DFT results

Within rev-vdW-DF2, CH3 adsorbed on Ru/Si-terminated CsCl-type RuSi(110) precovered with 2.1 tmm per nm² (0.97 nm² cell, tmm: trimethylenemethane) is found to have a net atoms-in-molecules (AIM) charge of the adsorbate of -0.27 e, a work-function difference between the surface with and without the adsorbate of 0.01 eV and a highest-frequency harmonic mode of the adsorbate of 3021 cm^-1.
Within rev-vdW-DF2, CuI adsorbed on the H-precovered Al-terminated θ-CuAl₂(001) surface (19.2 H atoms/nm²) (1.46 nm² cell) is found to have a net atoms-in-molecules (AIM) charge of the adsorbate of -0.41 e, a work-function difference between the surface with and without the adsorbate of -0.35 eV and a highest-frequency harmonic mode of the adsorbate of 166 cm^-1.
acetylacetone (enol) adsorbed on bare Ge(111), with adatoms and rest atoms (2×2) (coverage 0.60 per nm², intact) was studied in r2SCAN+rVV10, where its net QTAIM charge of the adsorbate equals -0.78 e and its adsorption-induced vacuum level shift equals -0.09 eV.
Within rev-vdW-DF2, SiH₃(ads) on (Co,Si)-terminated CoSi(100) with PF₃(ads) already present at 4.3 nm⁻² (1.17 nm² cell) is found to have a net atoms-in-molecules (AIM) charge of the adsorbate of 0.15 e, a work-function difference between the surface with and without the adsorbate of -0.05 eV and a highest-frequency harmonic mode of the adsorbate of 2235 cm^-1.
adsorbed aniline on the bare (111) surface of gold (coverage 0.86 per nm², intact) was studied in r2SCAN+rVV10 (remark: the real surface's reconstruction is left out), where its net QTAIM charge of the adsorbate equals 0.18 e and its ΔΦ_ads equals -0.94 eV.
Within r2SCAN+rVV10, acetic acid adsorbed on bare 4H-SiC(11-20) (coverage 0.93 per nm², intact) (remark: at best metastable, as a reacted form is lower in r2SCAN+rVV10) is found to have a net QTAIM charge of the adsorbate of -0.77 e and an adsorption-induced vacuum level shift of -0.38 eV.
O₂ adsorbed on OH-terminated amorphous Ta₂O₅ (4.7 OH nm⁻²) (coverage 0.79 per nm², intact) was studied in r2SCAN+rVV10 (remark: one small patch, and a learned potential made the glass; the surface is metastable, as it has a lower form), where its net QTAIM charge of the adsorbate equals -0.01 e, its adsorption-induced vacuum level shift equals 0.01 eV and its absolute value of the Hirshfeld magnetic moment on the adsorbate equals 1.98 μ_B.
Within rev-vdW-DF2, adsorbed CH₃CH₂C on Si-terminated Mo₅Si₃(110) is found to have a net atoms-in-molecules (AIM) charge of the adsorbate of -1.06 e, an adsorption-induced work function shift Δφ for a surface area of 1.01 nm² per adsorbate of -0.22 eV and a highest-frequency harmonic mode of the adsorbate of 3010 cm^-1.
Within rev-vdW-DF2, HCOOH adsorbed on Ru(0001) precovered with 5.9 O per nm² (1.02 nm² cell) is found to have a net atoms-in-molecules (AIM) charge of the adsorbate of 0.00 e, a work-function difference between the surface with and without the adsorbate of -0.68 eV and a highest-frequency harmonic mode of the adsorbate of 3018 cm^-1.
Within rev-vdW-DF2, CH₂C* on Al/Cu-terminated η2-CuAl(001), Miller indices in the b < c < a setting is found to have a net atoms-in-molecules (AIM) charge of the adsorbate of -1.34 e, an adsorption-induced work function shift Δφ for a surface area of 1.23 nm² per adsorbate of 0.16 eV and a highest-frequency harmonic mode of the adsorbate of 3015 cm^-1.
CC(O)CCO(ads) on Ir(100) was studied in rev-vdW-DF2, where its net atoms-in-molecules (AIM) charge of the adsorbate equals -0.71 e, its adsorption-induced work function shift Δφ for a surface area of 1.19 nm² per adsorbate equals 0.65 eV and its highest-frequency harmonic mode of the adsorbate equals 1700 cm^-1.
Within rev-vdW-DF2, NbBr₅ on Si-terminated NbSi₂(101̄2) with 3.3 preadsorbed N(CH₃)₂ per nm² (1.53 nm² cell) (remark: the layer rearranges into a higher form than its reference, and a lower one may exist; it may split as it lands; the search may have missed a lower arrangement of the layer) is found to have a net atoms-in-molecules (AIM) charge of the adsorbate of -1.07 e, a work-function difference between the surface with and without the adsorbate of 0.79 eV and a highest-frequency harmonic mode of the adsorbate of 250 cm^-1.
Cl₂ adsorbed on NH₂/NH₃-terminated GaN(0001), 3 NH₂ and 1 NH₃ per 4 top Ga atoms (coverage 0.95 per nm², intact) was studied in r2SCAN+rVV10 (remark: the slab has an unscreened polarization field), where its net QTAIM charge of the adsorbate equals -0.36 e and its adsorption-induced vacuum level shift equals 1.39 eV.
Within r2SCAN+rVV10, SiH3(NMe2) adsorbed on hydroxylated MgO(111), with 13.1 bridging OH per nm² (coverage 1.09 per nm², intact) is found to have a net QTAIM charge of the adsorbate of 0.02 e and an adsorption-induced vacuum level shift of -0.05 eV.
Within rev-vdW-DF2, ring fragment cyclo[C(CH₃)N(CH₃)SiHN(CH₃)] on Ni/Si-terminated NiSi(010), axes b < a < c is found to have a net atoms-in-molecules (AIM) charge of the adsorbate of -0.83 e, an adsorption-induced work function shift Δφ for a surface area of 1.16 nm² per adsorbate of -1.10 eV and a highest-frequency harmonic mode of the adsorbate of 3031 cm^-1.
Within rev-vdW-DF2, N₂H₄ adsorbed on the Rh(111) surface precovered with 9.9 × 10^14 CO/cm² (1.01 nm² cell) is found to have a net atoms-in-molecules (AIM) charge of the adsorbate of 0.45 e, a work-function difference between the surface with and without the adsorbate of -0.63 eV and a highest-frequency harmonic mode of the adsorbate of 3347 cm^-1.
SiH₃SiH₂ adsorbed on Ni-precovered (15.6 nm⁻²) Si-terminated NiSi₂(111) (1.15 nm² cell) was studied in rev-vdW-DF2, where its net atoms-in-molecules (AIM) charge of the adsorbate equals 0.16 e, its work-function difference between the surface with and without the adsorbate equals -0.29 eV and its highest-frequency harmonic mode of the adsorbate equals 2170 cm^-1.
Within rev-vdW-DF2, SiH₃ on Mo(321) with 7.2 preadsorbed Cl atoms per nm² (1.11 nm² cell) is found to have a net atoms-in-molecules (AIM) charge of the adsorbate of -0.42 e, a work-function difference between the surface with and without the adsorbate of -0.03 eV and a highest-frequency harmonic mode of the adsorbate of 2138 cm^-1.
PF₃ adsorbate on delta-Ni₂Si(100) indexed with b < a < c, Ni termination, precovered with Si at 15.3 nm⁻² (1.05 nm² cell) was studied in rev-vdW-DF2, where its net atoms-in-molecules (AIM) charge of the adsorbate equals -0.07 e, its work-function difference between the surface with and without the adsorbate equals 0.29 eV and its highest-frequency harmonic mode of the adsorbate equals 800 cm^-1.
Within r2SCAN+rVV10, OH adsorbed on chlorinated α-Al2O3(0001), with 5.1 terminal Cl and 5.1 bridging OH per nm² (coverage 0.73 per nm², intact) is found to have a net QTAIM charge of the adsorbate of -0.55 e, an adsorption-induced vacuum level shift of -0.30 eV and an absolute value of the Hirshfeld magnetic moment on the adsorbate of 0.37 μ_B.
Within rev-vdW-DF2, SiH₃Cl adsorbed on Cl-precovered (9.2 nm⁻²) Si-terminated TaSi₂(101̄2) (1.53 nm² cell) (remark: the surface itself rearranges; the layer rearranges into a lower form than its reference; may include a further rebuilding of the surface; the layer is metastable) is found to have a net atoms-in-molecules (AIM) charge of the adsorbate of 0.01 e, a work-function difference between the surface with and without the adsorbate of 0.02 eV and a highest-frequency harmonic mode of the adsorbate of 2196 cm^-1.
adsorbed OH on fluorinated bixbyite-phase In₂O₃(111) with an F density of 10.1 nm⁻² (coverage 0.56 per nm², intact) was studied in r2SCAN+rVV10 (remark: one of several forms of this termination; a bond of the surface opens), where its net QTAIM charge of the adsorbate equals 0.04 e, its adsorption-induced vacuum level shift equals -0.16 eV and its absolute value of the Hirshfeld magnetic moment on the adsorbate equals 0.94 μ_B.
Within rev-vdW-DF2, AlI₃ on the Al/Ir-terminated (110) surface of IrAl at an initial F coverage of 9.8 atoms nm⁻² (1.02 nm² cell) (remark: the surface itself rearranges; the layer rearranges into a higher form than its reference, and a lower one may exist; an adsorbate has partly split; it may split as it lands; a ligand has nearly left the adsorbed molecule; the layer has a lower arrangement that the search missed; the search may have missed a lower arrangement of the layer; may include a further rebuilding of the surface) is found to have a net atoms-in-molecules (AIM) charge of the adsorbate of 1.56 e, a work-function difference between the surface with and without the adsorbate of -0.40 eV and a highest-frequency harmonic mode of the adsorbate of 394 cm^-1.
Within r2SCAN+rVV10, SiMe4 adsorbed on fluorinated bixbyite Y2O3(111), with 3.1 bridging F per nm² (coverage 0.52 per nm², intact) is found to have a net QTAIM charge of the adsorbate of 0.00 e and an adsorption-induced vacuum level shift of -0.24 eV.
Within rev-vdW-DF2, adsorbed SiH₂I on tetragonal WSi₂(112) (Si termination, 5.6 I/nm² preadsorbed) (1.24 nm² cell) (remark: the surface itself rearranges; the layer rearranges into a higher form than its reference, and a lower one may exist; an adsorbed state may be short-lived; the layer has a lower arrangement that the search missed; may include a further rebuilding of the surface) is found to have a net atoms-in-molecules (AIM) charge of the adsorbate of 0.01 e, a work-function difference between the surface with and without the adsorbate of -0.14 eV and a highest-frequency harmonic mode of the adsorbate of 2180 cm^-1.
Within rev-vdW-DF2, Ni(iPr-dad)2 adsorbed on Al/Ni-terminated NiAl(110) precovered with 7.3 CH3 per nm² (1.64 nm² cell, iPr-dad: 1,4-diisopropyl-1,4-diazabutadiene) is found to have a net atoms-in-molecules (AIM) charge of the adsorbate of 0.06 e, a work-function difference between the surface with and without the adsorbate of -0.47 eV and a highest-frequency harmonic mode of the adsorbate of 3096 cm^-1.
Within rev-vdW-DF2, SiHCl₃ adsorbed at 8.1 CO nm⁻² precoverage on the Si-terminated tetragonal MoSi₂(112) surface (1.24 nm² cell) (remark: the surface itself rearranges; the layer rearranges into a lower form than its reference; an adsorbed state may be short-lived; the layer has a lower arrangement that the search missed; may include a further rebuilding of the surface) is found to have a net atoms-in-molecules (AIM) charge of the adsorbate of 0.03 e, a work-function difference between the surface with and without the adsorbate of -0.08 eV and a highest-frequency harmonic mode of the adsorbate of 2264 cm^-1.
Al(CH3CH(CH2)CH3)3Br adsorbed on Al-terminated D023-ZrAl3(110) was studied in rev-vdW-DF2, where its net atoms-in-molecules (AIM) charge of the adsorbate equals -0.95 e, its adsorption-induced work function shift Δφ for a surface area of 2.45 nm² per adsorbate equals 0.12 eV and its highest-frequency harmonic mode of the adsorbate equals 3015 cm^-1.
Within rev-vdW-DF2, CH₃NCH₂ adsorbed on O-precovered (11.8 nm⁻²) Si-terminated Mo₃Si(110) (1.35 nm² cell) (remark: the surface itself rearranges; the layer rearranges into a higher form than its reference, and a lower one may exist; the layer has a lower arrangement that the search missed) is found to have a net atoms-in-molecules (AIM) charge of the adsorbate of -1.20 e, a work-function difference between the surface with and without the adsorbate of -0.47 eV and a highest-frequency harmonic mode of the adsorbate of 3052 cm^-1.
CF₂ on (2×2)-reconstructed GaAs(100) with one H per surface As dimer (coverage 0.78 per nm², intact) was studied in r2SCAN+rVV10 (remark: at best metastable, as a reacted form is lower in r2SCAN+rVV10; a bond of the surface opens), where its net QTAIM charge of the adsorbate equals -0.79 e and its adsorption-induced vacuum level shift equals 0.18 eV.
PH₃(ads) on freestanding ML-MoSe₂ (coverage 0.66 per nm², intact) was studied in r2SCAN+rVV10, where its net QTAIM charge of the adsorbate equals 0.01 e and its adsorption-induced vacuum level shift equals -0.11 eV.